Simulation summary

Calculations on ScPt5Al2 in I4/mmm with r2SCAN yield a single-crystal elastic constant C33 of 288.5 GPa, a single-crystal elastic constant C44 of 106.8 GPa, a ν_H of 0.312, a longitudinal acoustic velocity (polycrystalline average) of 4.720 km/s, a v_t (polycrystal) of 2.468 km/s and a θ_D from elastic constants of 332.9 K. Calculations on Y2NiMg intermetallic in P4/mmm with PBEsol yield a single-crystal elastic constant C33 of 60.99 GPa, a single-crystal elastic constant C44 of 34.00 GPa, a Drude plasma energy ħω_p averaged over directions of 4.036 eV, a ħω_p,ab of 4.354 eV, an ω_p ∥ c of 3.307 eV and a ⟨ρλ⟩ (orientational average) of 14.29 10⁻¹⁶ Ω m². Calculations on MgLaIrGe2 (magnesium lanthanum iridium germanide) in I-4m2 with HSE06 yield a single-crystal elastic constant C33 of 196.3 GPa, a single-crystal elastic constant C44 of 77.35 GPa, a ν_H of 0.257, a longitudinal acoustic velocity (polycrystalline average) of 4.772 km/s, a v_t (polycrystal) of 2.729 km/s and a θ_D from elastic constants of 335.3 K. Calculations on Ti2AlSb3 (titanium aluminum antimonide) in P-4m2 with PBEsol yield a single-crystal elastic constant C33 of 198.0 GPa, a single-crystal elastic constant C44 of 71.41 GPa, a Drude plasma energy ħω_p averaged over directions of 3.349 eV, a ħω_p,ab of 3.943 eV, an ω_p ∥ c of 1.594 eV and a ⟨ρλ⟩ (orientational average) of 20.52 10⁻¹⁶ Ω m². Calculations on SrLaRh2N2 (strontium lanthanum rhodium nitride) in P-4m2 with PBEsol yield a single-crystal elastic constant C33 of 137.1 GPa, a single-crystal elastic constant C44 of 34.33 GPa, a ν_H of 0.319, a longitudinal acoustic velocity (polycrystalline average) of 5.109 km/s, a v_t (polycrystal) of 2.635 km/s and a θ_D from elastic constants of 336.5 K. Calculations on YSbSe in I4/mmm with r2SCAN yield a single-crystal elastic constant C33 of 143.1 GPa, a single-crystal elastic constant C44 of 30.94 GPa, a ν_H of 0.271, a longitudinal acoustic velocity (polycrystalline average) of 4.483 km/s, a v_t (polycrystal) of 2.512 km/s and a θ_D from elastic constants of 282.8 K. With PBEsol, we obtain for ZrTiZn intermetallic in P4/mmm a single-crystal elastic constant C33 of 118.4 GPa, a single-crystal elastic constant C44 of 79.70 GPa, a Drude plasma energy ħω_p averaged over directions of 3.434 eV, a ħω_p,ab of 3.649 eV, an ω_p ∥ c of 2.959 eV and a ⟨ρλ⟩ (orientational average) of 11.85 10⁻¹⁶ Ω m². With PBEsol, we obtain for CdHg2ZnS4 (cadmium mercury zinc sulfide) in P3m1 a single-crystal elastic constant C33 of 111.6 GPa, a single-crystal elastic constant C44 of 16.29 GPa, a ν_H of 0.365, a longitudinal acoustic velocity (polycrystalline average) of 3.754 km/s, a v_t (polycrystal) of 1.730 km/s and a θ_D from elastic constants of 202.2 K. With PBEsol, we obtain for Bi2PbSnO6 (bismuth lead tin oxide) in R-3 a single-crystal elastic constant C33 of 104.2 GPa, a single-crystal elastic constant C44 of 33.01 GPa, a ν_H of 0.291, a longitudinal acoustic velocity (polycrystalline average) of 3.655 km/s, a v_t (polycrystal) of 1.983 km/s and a θ_D from elastic constants of 260.1 K. Calculations on Hf3Ag in P4/mmm with HSE12s yield a single-crystal elastic constant C33 of 153.2 GPa, a single-crystal elastic constant C44 of 69.37 GPa, a ν_H of 0.274, a longitudinal acoustic velocity (polycrystalline average) of 3.824 km/s, a v_t (polycrystal) of 2.135 km/s and a θ_D from elastic constants of 254.8 K. With PBEsol, we obtain for Ba4SnP (barium tin phosphide) in P4/mmm a single-crystal elastic constant C33 of 53.20 GPa, a single-crystal elastic constant C44 of 5.74 GPa, a Drude plasma energy ħω_p averaged over directions of 1.940 eV, a ħω_p,ab of 1.915 eV, an ω_p ∥ c of 1.988 eV and a ⟨ρλ⟩ (orientational average) of 38.45 10⁻¹⁶ Ω m². With HSE06, we obtain for Ni2AuAl intermetallic in P4/mmm a single-crystal elastic constant C33 of 256.7 GPa, a single-crystal elastic constant C44 of 124.8 GPa, a ν_H of 0.293, a longitudinal acoustic velocity (polycrystalline average) of 5.198 km/s, a v_t (polycrystal) of 2.813 km/s and a θ_D from elastic constants of 400.2 K. Calculations on Sn3SSe5 in P3m1 with rVV10 yield a single-crystal elastic constant C33 of 32.56 GPa, a single-crystal elastic constant C44 of 9.11 GPa and a ν_H of 0.288. With HSE06, we obtain for Ca3As2P in P-62m a single-crystal elastic constant C33 of 108.4 GPa, a single-crystal elastic constant C44 of 32.39 GPa, a ν_H of 0.232, a longitudinal acoustic velocity (polycrystalline average) of 5.458 km/s, a v_t (polycrystal) of 3.223 km/s and a θ_D from elastic constants of 360.7 K. Calculations on Sr2LaAl9 intermetallic in R-3m with PBEsol yield a single-crystal elastic constant C33 of 123.2 GPa, a single-crystal elastic constant C44 of 39.00 GPa, a ν_H of 0.239, a longitudinal acoustic velocity (polycrystalline average) of 5.626 km/s, a v_t (polycrystal) of 3.295 km/s and a θ_D from elastic constants of 393.1 K. Calculations on BaPtCu4 intermetallic in P-6m2 with PBEsol yield a single-crystal elastic constant C33 of 191.4 GPa, a single-crystal elastic constant C44 of 48.77 GPa, a Drude plasma energy ħω_p averaged over directions of 3.675 eV, a ħω_p,ab of 3.305 eV, an ω_p ∥ c of 4.321 eV and a ⟨ρλ⟩ (orientational average) of 22.29 10⁻¹⁶ Ω m². Calculations on ScAg2Si2 in I4/mmm with HSE06 yield a single-crystal elastic constant C33 of 186.8 GPa, a single-crystal elastic constant C44 of 50.10 GPa, a ν_H of 0.312, a longitudinal acoustic velocity (polycrystalline average) of 5.305 km/s, a v_t (polycrystal) of 2.772 km/s and a θ_D from elastic constants of 355.9 K. With PBEsol, we obtain for Ca2InGaN2 in P4mm a single-crystal elastic constant C33 of 194.3 GPa, a single-crystal elastic constant C44 of 57.81 GPa, a ν_H of 0.238, a longitudinal acoustic velocity (polycrystalline average) of 5.527 km/s, a v_t (polycrystal) of 3.239 km/s and a θ_D from elastic constants of 418.6 K. With PBEsol, we obtain for Rb5AuO2Te in P4/mmm a single-crystal elastic constant C33 of 53.05 GPa, a single-crystal elastic constant C44 of 6.65 GPa, a ν_H of 0.302, a longitudinal acoustic velocity (polycrystalline average) of 2.855 km/s, a v_t (polycrystal) of 1.519 km/s and a θ_D from elastic constants of 157.6 K. Calculations on BaCoRhGe2 (barium cobalt rhodium germanide) in I-4m2 with PBEsol yield a single-crystal elastic constant C33 of 70.41 GPa, a single-crystal elastic constant C44 of 54.08 GPa, a Drude plasma energy ħω_p averaged over directions of 2.972 eV, a ħω_p,ab of 2.520 eV, an ω_p ∥ c of 3.714 eV and a ⟨ρλ⟩ (orientational average) of 28.03 10⁻¹⁶ Ω m². Calculations on Hf4GaC2Se in P-6m2 with PBEsol yield a single-crystal elastic constant C33 of 291.4 GPa, a single-crystal elastic constant C44 of 125.0 GPa, a ν_H of 0.202, a longitudinal acoustic velocity (polycrystalline average) of 5.200 km/s, a v_t (polycrystal) of 3.177 km/s and a θ_D from elastic constants of 417.2 K. Calculations on RuCu8 intermetallic in I4/mmm with PBEsol yield a single-crystal elastic constant C33 of 213.8 GPa, a single-crystal elastic constant C44 of 93.76 GPa, a ν_H of 0.364, a longitudinal acoustic velocity (polycrystalline average) of 5.134 km/s, a v_t (polycrystal) of 2.372 km/s and a θ_D from elastic constants of 351.1 K. With PBEsol, we obtain for Lu2ScBiO6 (lutetium scandium bismuth oxide) in R3 a single-crystal elastic constant C33 of 176.0 GPa, a single-crystal elastic constant C44 of 64.39 GPa, a ν_H of 0.324, a longitudinal acoustic velocity (polycrystalline average) of 5.209 km/s, a v_t (polycrystal) of 2.659 km/s and a θ_D from elastic constants of 371.5 K. With PBEsol, we obtain for Ir5Pt3 intermetallic in P4/mmm a single-crystal elastic constant C33 of 489.7 GPa, a single-crystal elastic constant C44 of 184.6 GPa, a ν_H of 0.299, a longitudinal acoustic velocity (polycrystalline average) of 4.998 km/s, a v_t (polycrystal) of 2.678 km/s and a θ_D from elastic constants of 365.8 K. Calculations on Sb2S2Se in R-3m with rVV10 yield a single-crystal elastic constant C33 of 44.19 GPa, a single-crystal elastic constant C44 of 23.28 GPa and a ν_H of 0.255. Calculations on K2CaMgAs2 (potassium calcium magnesium arsenide) in P-4m2 with N12 yield a single-crystal elastic constant C33 of 36.57 GPa, a single-crystal elastic constant C44 of 11.90 GPa, a ν_H of 0.236, a longitudinal acoustic velocity (polycrystalline average) of 4.065 km/s, a v_t (polycrystal) of 2.388 km/s and a θ_D from elastic constants of 256.5 K. With PBEsol, we obtain for Li2GeMoN4 in I-4 a single-crystal elastic constant C33 of 155.5 GPa, a single-crystal elastic constant C44 of 70.02 GPa, a ν_H of 0.251, a longitudinal acoustic velocity (polycrystalline average) of 6.100 km/s, a v_t (polycrystal) of 3.519 km/s and a θ_D from elastic constants of 511.4 K. Calculations on TiNi2Ge in P63/mmc with PBEsol yield a single-crystal elastic constant C33 of 315.8 GPa, a single-crystal elastic constant C44 of 75.03 GPa, a ν_H of 0.299, a longitudinal acoustic velocity (polycrystalline average) of 6.280 km/s, a v_t (polycrystal) of 3.364 km/s and a θ_D from elastic constants of 478.7 K. Calculations on TaNb4CN4 in P3m1 with PBEsol yield a single-crystal elastic constant C33 of 816.7 GPa, a single-crystal elastic constant C44 of 198.9 GPa, a ν_H of 0.241, a longitudinal acoustic velocity (polycrystalline average) of 7.961 km/s, a v_t (polycrystal) of 4.653 km/s and a θ_D from elastic constants of 695.9 K. Calculations on LiCu6In intermetallic in P-6m2 with PBEsol yield a single-crystal elastic constant C33 of 231.0 GPa, a single-crystal elastic constant C44 of 37.76 GPa, a ν_H of 0.334, a longitudinal acoustic velocity (polycrystalline average) of 4.650 km/s, a v_t (polycrystal) of 2.324 km/s and a θ_D from elastic constants of 332.6 K. With LDA, we obtain for CrCo2 in P63/mmc a single-crystal elastic constant C33 of 599.7 GPa, a single-crystal elastic constant C44 of 124.7 GPa, a ν_H of 0.291, a longitudinal acoustic velocity (polycrystalline average) of 7.295 km/s, a v_t (polycrystal) of 3.962 km/s and a θ_D from elastic constants of 610.7 K. With PBEsol, we obtain for Ti4AuSnC2 in P-6m2 a single-crystal elastic constant C33 of 299.6 GPa, a single-crystal elastic constant C44 of 60.09 GPa, a ν_H of 0.296, a longitudinal acoustic velocity (polycrystalline average) of 5.784 km/s, a v_t (polycrystal) of 3.112 km/s and a θ_D from elastic constants of 429.0 K.